Simulation summary

Crystal  Case  Method  Remark  Result
non-crystalline Ta2O5  one Ar atom, at one cell's lowest site, centred 2.82 Å from the nearest atom of the undisturbed glass, closest contact Ar to O 2.92 Å, at rest  r²SCAN+rVV10  a learned potential made the glass  Bader charge on Ar 0.00 e; maximum atomic displacement of the glass 0.20 Å; glass strain energy 0.07 eV
AlAs  W_Al, charge +1, 2 unpaired electrons, no free-carrier scattering, 1e20 defects/cm³  HSE06 (partly with r²SCAN force constants) + T-matrix and Boltzmann transport  the same calculation in r2SCAN missed its lab check on dopants that give free carriers; the defect's scattering is probably a little low; leaves out scattering by the defect's spin or reorientation  average rate of phonon scattering by defects at 0.5 THz 0.083 ns⁻¹; average rate of phonon scattering by defects at 1 THz 2.0 ns⁻¹; average rate of phonon scattering by defects at 1.5 THz 26 ns⁻¹; average rate of phonon scattering by defects at 2 THz 200 ns⁻¹; average rate of phonon scattering by defects at 3 THz 61 ns⁻¹; average rate of phonon scattering by defects at 4 THz 55 ns⁻¹
reaction Ru(CH2CHCH2)2(cod)* → Ru(cyclo[CCH2CH2CHCHCH2CH2CH])(CH2CHCH2)2* + H* on Ru(0001)  cod: 1,5-cyclooctadiene  rev-vdW-DF2  this method missed its lab check; it probably has a faster way to split  activation barrier relative to the adsorbed reactant 0.70 eV; transition-state energy referenced to the vapour-phase reactant -0.77 eV
gas-phase dissociative electron attachment e⁻ + GaMe2(hfac) → GaMe2 + hfac⁻  hfac: hexafluoroacetylacetonato  r²SCAN-D4//ωB97X-D3(BJ)  not checked against measurements  0 K thermochemical limit for the reaction 0.83 eV
S replacing one Sn atom in isolated 1L puckered SnS  -  r²SCAN+rVV10 + SOC  the same atoms are lower as another defect; an unsure charge correction; such values missed their lab check  E(0/−2) - E_VBM 0.77 eV; E_CBM - E(0/−2) 1.01 eV; ε(0/-2) − E_vac -4.19 eV
decomposition of surface-bound CH3CH(CH3)CH(CH3)CH3 to CH3CH(CH3)C(CH3)CH3* and H* on Ru/Si-terminated CsCl-type RuSi (110)  -  rev-vdW-DF2  this method missed its lab check; the barrier may be too low, as DFT didn't follow the whole path  activation barrier relative to the adsorbed reactant 1.37 eV; transition-state energy referenced to the vapour-phase reactant 0.77 eV
(010) surface of YF3  ligand transfer F* + Hacac → acac* + HF, which hands acac to a top Y atom (originally bonded to 8 F), 1.66 nm² cell  RPBE//r²SCAN+rVV10  r2SCAN+rVV10 missed its lab check on barriers  activation barrier relative to the adsorbed state 0.45 eV; transition state energy with respect to the separated reactants 0.57 eV; E_a,rev (from the adsorbed products) 0.21 eV; overall activation energy with desorption included, taken as the largest climb from any state to a later one 0.78 eV
a free-standing (110) film of 8 cation layers cut from cubic (fluorite, Fm-3m) CeO2  in-plane lattice relaxed, with areas as cut, bare  r²SCAN+rVV10  not checked against measurements  average bond length in cation layer 1 from the surface (averaged over both surfaces) 2.268 Å; average bond length in cation layer 2 from the surface (averaged over both surfaces) 2.347 Å; average bond length in cation layer 3 from the surface (averaged over both surfaces) 2.343 Å; average bond length in cation layer 4 from the surface (averaged over both surfaces) 2.345 Å
isolated neutral O–Ar atom pair  lowest electronic state found, relative to the separate atoms  scalar-relativistic PBE0  not checked against measurements  interaction energy ΔE_int at 2.4 Å 0.175 eV; interaction energy ΔE_int at 2.6 Å 0.069 eV; interaction energy ΔE_int at 2.8 Å 0.022 eV
hydrogenated amorphous silicon carbon nitride (SiCN:H) with 39 at.% H (model composition Si36N22C28H54)  reaction Si-CH3 + HBr → Si-Br + CH4 of one molecule with one Si-CH3 bond, at one 1.86 Å bond picked as typical, with the attacked Si bonded to 2 N and 2 C, and the leaving C to 3 H and 1 Si at angles of 110°, 111° and 112° to the bond  PBE0-D3(BJ) on r²SCAN+rVV10 geometries  the same calculation in r2SCAN+rVV10 missed its lab check on reaction energies; the glass is a bond-switching model  reaction energy (relative to the gas-phase molecule and pristine glass, by-product in the gas phase, negative if exothermic) -1.23 eV
native oxide of Co metal (wurtzite CoO(0001) model, 5.7 bridging OH groups per nm²)  reaction [C4H9S]* + MoCl5 → Cl* + [C4H9S]MoCl4 at a full inhibitor layer of butanethiol (bound by BuSH + OH* → C4H9S* + H2O; 5.7 per nm²), less one molecule per cell,, 1.40 nm² cell, gas at 10 Pa  transition-state theory on r²SCAN+rVV10  not checked against measurements; from a constrained structure, not a true saddle; in the adsorbed product the ligand only bridges to the surface; its electronic state is in doubt; other bonds change too; the top may be a constrained point on the way into the layer; with estimated vibrations  log10 of the back-reaction rate constant in s⁻¹ at 400 °C 2.8
amorphous In-Ga mixed oxide with a molar In-to-Ga ratio of 3:1  Ga atom (bonded to 4 O at 1.82 to 1.89 Å), defect-free, quenched sample 4  r²SCAN with semicore states  such values missed their lab check; a learned potential made the glass  ⁷¹Ga quadrupole coupling C_Q (eQV_zz/h) 21.1 MHz
aqueous equilibrium [WO2(O2)(OH)]⁻ + H2O2 ⇌ [WO(O2)2(OH)(H2O)]⁻  ligand, in any protonation state: peroxide  PBE0-D3(BJ)/SMD//B3LYP-D4 with no outer waters  not checked against measurements, and ωB97M-V/SMD's mean absolute error on binding constants is 8.1 log units  decimal logarithm of the equilibrium constant K at 25 °C 3.7
a-HfO2 (6.7 OH/nm²)  butanethiol adsorbed, 1.19 nm² cell  r²SCAN+rVV10  not checked against measurements; one patch of a glass that a learned potential made  molecular adsorption energy, E(surface + molecule) − E(surface) − E(molecule) -1.11 eV
TiO2 in the rutile structure  (001) film at -1% biaxial strain, space group P42/mnm, the ideal rutile cell's axes a ≤ b, single domain at 0 K and fixed strain  r²SCAN+rVV10 with PBEsol's Born charges and ε∞  this method missed its lab check; undoped rutile TiO2 comes out much too soft  out-of-plane differential permittivity averaged over fields from −1 to +1 MV/cm 261; electric-field-induced polarisation normal to the film plane at 1 MV/cm 22.98 μC/cm2; electrostatic energy density stored at 1 MV/cm along the film normal 10.34 J/cm³
non-crystalline AlOF  ligand transfer F* + Si(CH3)4 → CH3* + SiF(CH3)3, which hands CH3 to a top Al atom (originally bonded to 4 F and 2 O), 1.39 nm² cell  r²SCAN+rVV10  not checked against measurements; one site of one small amorphous model; the starting site has a lower form  adsorption energy of the reactant in the initial state, negative when bound -0.61 eV; reaction energy from the separated reactants to the adsorbed products, before desorption 0.41 eV
a-InGaZnO4 obtained at a quenching rate of 3 K ps⁻¹  O atom (bonded to 2 In and 2 Ga; to 2 In and 1 Ga without the defect; 3.32 Å from the defect) at an O vacancy holding one H (charge -1; as H on metal; the missing O was bonded to 1 In and 2 Ga; nearest metals Ga at 1.6 Å, In at 1.6 Å, Ga at 2.2 Å, In at 3.1 Å and Ga at 3.6 Å)  LAK on r²SCAN geometries  such values missed their lab check; a learned potential made the glass; metals trap two of the electrons, and in HSE06 such forms are almost never as stable as charge +1  ¹⁷O quadrupolar coupling constant C_Q -2.72 MHz
Pca21-phase HfO2 doped with 6.25% Y and 3.12% Ce (cation-site basis) and containing 1.56% compensating O vacancies (O-site basis)  stress-free, one quasi-random Hf29Y2CeO63 cell  r²SCAN+rVV10  -  average Bader charge per Y atom 2.25 e; average Bader charge per Hf atom 2.73 e; average Bader charge per Ce atom 2.37 e; average Bader charge per O atom -1.36 e
transformation of H2O plus Si(OSiH3)4 into SiH3(OH) plus Si(OH)(OSiH3)3 under aqueous conditions  undissociated molecules at 1 mol/L in pure water, no explicit solvent  DLPNO-CCSD(T)/CBS//B3LYP-D4 plus ωB97M-V/SMD solvation  checked against only a few measurements  Gibbs free energy change for the reaction at 25 °C 9.8 kJ/mol
isolated slab with 4 metal-atom layers built from bulk ferroelectric Pca21 ZrO2 in the (010) orientation  polar axis c, with 2 H2O taken up on each face per 27 Å² cell  r²SCAN on r²SCAN+rVV10 geometries  not checked against measurements  total energy of the corresponding bulk phase relative to the bulk m-phase (P21/c) 50.0 meV per cation
CH3NCH2 adsorbed on Si-terminated ZrSi2(021) (axes c < a < b)  -  RPBE//rev-vdW-DF2  the same calculation in rev-vdW-DF2 missed its lab check  E_ads (negative if bound) -0.82 eV; ΔE_form with CH4, NH3 and H2 gases as the energy reference 2.50 eV
Zn at the Σ9 (114)[1-10] symmetric tilt grain boundary in bcc Mo  substituting for Mo, 1.19 solute atoms per nm²  LAK + Landauer transport  the same calculation in r2SCAN missed its lab check on pure metals' clean boundaries; may not be converged  additional specific resistance due to the solute -0.041 fΩ m²; RA 0.917 fΩ m²; ⟨R⟩, average electron reflection probability 52.1 %; area-normalised Landauer conductance, G/A 0.5679 ×10¹⁵ S/m²
α-cristobalite SiO2(101) with 4.9 single silanols per nm²  Mo atom (in CHCl3MoO2; bonded to 2 O and 3 Cl, and to O of the surface) of the adsorbed product of the step O-MoCl4* + HCOOH → O-MoCl3(O2CH)* + HCl (earlier: MoCl5 binds at O-H and loses Cl as HCl), coverage 0.61 per nm²  r²SCAN on r²SCAN+rVV10 geometries  the product may have lower forms; less sure, as electrons probably drifted into a level that the hole pulls down  net Bader charge of the core-ionized molybdenum atom, core-hole charge included 2.00 e; Mo local magnetic moment (spin part, with core hole) 0.73 μ_B; adsorbate Bader electron gain in the core-hole state (overstates charge transfer) 0.39
gas-phase dissociation InCl3(NHMe2) → InCl3 + HNMe2  -  ωB97M-V//ωB97X-D3(BJ)  not checked against measurements  D_0 1.51 eV